P on O's site in monoclinic HfO2 (space group P21/c) (charge -1, at a 3-fold site of O, C1 symmetry) was studied in RPBE at r²SCAN's lattice, where its mean separation of the defect's phosphorus atom from 2 neighbouring hafnium atoms equals 2.387 Å.